DFT results

PBEsol+D3(BJ) run on fcc Cd, under 8 GPa pressure finished: DOS near E_F (about ±0.2 eV) = 0.342 states/eV per atom, Voigt–Reuss–Hill shear modulus = 11.30 GPa, E_VRH = 32.85 GPa, C11 = 159.1 GPa, C12 = 97.82 GPa, C44 = 4.91 GPa [lab value: Cd (P63/mmc) at ambient pressure: shear modulus = 24.1 GPa; Cd (hcp, P63/mmc) at ambient pressure: Young's modulus = 50 GPa]
PBE run on IrCoGeSi (P21), -1.5% [100] uniaxial strain (remark: doubtful) finished: DOS near E_F (about ±0.2 eV) = 0.261 states/eV per atom
PBEsol run on TiNbSi2 (Cmmm), +1.2% biaxial strain in the (001) plane finished: DOS near E_F (about ±0.2 eV) = 0.521 states/eV per atom, energy relative to the unstrained structure = 2.281 meV per atom, mean in-plane stress σ_∥ (positive = tensile) = 2.353 GPa
PBE run on Ru3Ni3P4 (Pmm2), -1.6% [001] uniaxial strain finished: DOS near E_F (about ±0.2 eV) = 0.554 states/eV per atom, spin polarization near E_F = -11.71 %, largest single-site spin moment (m_max) = 0.252 Bohr magnetons, energy relative to the unstrained structure = 2.012 meV per atom, uniaxial stress (+ tensile, − compressive) = -2.798 GPa
r2SCAN run on SrHfRu4Si4 (C2/m), (010)-plane biaxial strain: -1.6% finished: DOS near E_F (about ±0.2 eV) = 0.433 states/eV per atom
LDA run on NiSBr, atomically thin sheet, uniaxial Δa/a_0 = +3%, with a the shortest lattice vector finished: DOS near E_F (about ±0.2 eV) = 0.652 states/eV per atom, energy relative to the unstrained structure = 5.682 meV per atom, 2D uniaxial stress σ (positive in tension) = 2.506 N/m
PBEsol run on MnCo3PbGe3 (R3) finished: DOS near E_F (about ±0.2 eV) = 0.702 states/eV per atom, spin polarization near E_F = -55.29 %, largest single-site spin moment (m_max) = 2.094 Bohr magnetons
rev-vdW-DF2 run on Cr2PCl (R3m), cell parameters taken from Mg2PCl finished: DOS near E_F (about ±0.2 eV) = 0.372 states/eV per atom, mean Fermi velocity ⟨v_F⟩ = 1.665 10⁵ m/s, spin polarization near E_F = 99.68 %, largest single-site spin moment (m_max) = 3.801 Bohr magnetons
PBEsol run on PdAgCu2 (P4/mmm), +1.5% biaxial strain in the (001) plane finished: DOS near E_F (about ±0.2 eV) = 0.271 states/eV per atom, mean Fermi velocity ⟨v_F⟩ = 8.545 10⁵ m/s, energy relative to the unstrained structure = 1.502 meV per atom, mean in-plane stress σ_∥ (positive = tensile) = 1.135 GPa
TPSS run on TiN finished: DOS near E_F (about ±0.2 eV) = 0.417 states/eV per atom, mean Fermi velocity ⟨v_F⟩ = 7.145 10⁵ m/s
PBE run on NbNiSi (F-43m) finished: DOS near E_F (about ±0.2 eV) = 0.955 states/eV per atom, mean Fermi velocity ⟨v_F⟩ = 3.062 10⁵ m/s
PBEsol run on CoSi (P4/mmm) finished: DOS near E_F (about ±0.2 eV) = 0.546 states/eV per atom, spin polarization near E_F = -8.90 %, largest single-site spin moment (m_max) = 0.450 Bohr magnetons